## Ni2CeP2(100) surface in I4/mmm, slab thickness = 7.8 Å
GGA-PBEsol results
nearest-neighbor distance averaged over all atoms: 2.340 Å
slab thickness between the outermost nuclei: 5.970 Å
minimum atomic pair distance r_min: 2.175 Å

## Eu3B2O6 in R-3c, neutral O vacancy defect (VO), 44-atom supercell, referenced to the pure elements
GGA-PBEsol results
ΔE_f: 6.12 eV

## DyAl, (110) film, about 10 Å thick, with Lu for the outermost Dy
GGA-PBEsol results
vacuum work function: 3.83 eV

## VMnAl2 in P4/mmm, Co substituting for Mn, 1 in 8
GGA-PBEsol results
lattice parameter a: 2.713 Å
c-axis lattice parameter: 7.180 Å
average bond length at the dopant site (12 nearest neighbors): 2.588 Å
change in cell volume per atom: -1.292 %

## AgMgKSe2 in Cmme, neutral K-on-Ag antisite (KAg), supercell size: 30 atoms
r²SCAN results
average nearest-neighbor outward relaxation at the defect site: 0.546 Å
maximum host-atom displacement Δr_max: 0.582 Å

## Rb2AlInAs2O in P1
SOGGA results
calculated energy band gap: 1.10 eV

## InZnZr4C2 in P-6m2, substitutional Au impurity at the Zn site (AuZn), 1 out of 4
GGA-PBEsol results
substitution energy: -0.75 eV

## Mg2BaSi2(100) surface in I4/mmm, slab thickness = 9.2 Å
HSE results
calculated energy band gap: 0.00 eV

## Ni2W3N in P4_132, substitutional O impurity at the N site (ON), 1 out of 4
PBEsol+DMFT results
largest lasting magnetic moment of any d shell in the paramagnetic regime: 0.073 μ_B
largest instantaneous d-shell magnetic moment: 1.061 μ_B

## Ti5Ge3 in P6_3/mcm, substitutional Cd impurity at the Ge site (CdGe), 1 out of 12
GGA-PBEsol results
substitution energy: 2.66 eV

## ZrSr6O8 in Fm-3m
B3PW91 results
calculated energy band gap: 5.62 eV

## VHfO4(010) surface in P2/c, slab thickness = 10.2 Å
GGA-PBEsol results
calculated energy band gap: 0.00 eV

## VMoS4 in Cm
r2SCAN+D3(BJ) results
mean density of states in a window of roughly ±0.2 eV centred on E_F: 0.475 states/eV per atom

## La2Pd2Si3Ge in Amm2
rev-vdW-DF2 results
mean density of states in a window of roughly ±0.4 eV centred on E_F: 0.387 states/eV per atom

## AuCu2Pt2Ba in Cccm
DFT-LDA results
cell volume per atom: 17.9 Å³/atom

## Zn6S2SeTe3 in Cm
OFR2 results
conduction-band effective mass: 0.14 mₑ

## beta-bismuth tantalate, substitutional P impurity at the O site (PO) (site 3 of 8), 1 out of 16
r2SCAN+D3(BJ) results
total spin magnetic moment of the cell: 1 μ_B
largest local spin magnetic moment μ_spin: 0.532 μ_B

## Sn4TiS7Se3 in P3m1
PBEsol+DMFT results
largest lasting magnetic moment of any d shell in the paramagnetic regime: 0.000 μ_B
largest instantaneous d-shell magnetic moment: 1.431 μ_B

## Cu2TeBr6 in R-3, sheet, 1 layer
r2SCAN+D3(BJ) results
CBM depth below vacuum: 4.52 eV

## SnNa2Br4 in Cmmm, substitutional In impurity at the Sn site (InSn), 1 out of 4
GGA-PBEsol results
substitution energy: 0.50 eV

## Fe5Ni7 in C2/m, (100) surface, 15.8 Å film
WC results
vacuum work function: 4.44 eV

## Cu3Zn in I4/mmm, Ga substituting for Zn, 1 in 9
MACE-MPA-0 (machine-learned potential) results
substitution energy: -0.18 eV

## Ni8Nb in I4/mmm
optB86b-vdW+SOC results
net spin moment: 0.08 μB per atom

## BiIrO4, (001) film, film thickness ~7 Å, plane indexed on the ordered lattice, Sb replacing the outermost Bi atoms
r²SCAN results
remark: doubtful
mean density of states in a window of roughly ±0.2 eV centred on E_F: 0.404 states/eV per atom
spin polarisation near the Fermi level: 25.22 %
largest local spin magnetic moment μ_spin: 0.613 μ_B